First-principles data

ScIr₂NiB (P4/mmm, #123), neutral scandium vacancy, vs. pure elements, 30 atoms/cell / PET-OMat-S (machine-learned potential) / E_f 4.9 eV
Ga₇PAs₆ (R3m, #160), neutral gallium vacancy (site 7 of 7), vs. pure elements, 42 atoms/cell / LDA (remark: doubtful: it includes the strain energy of another functional's geometry) / E_f 3.3 eV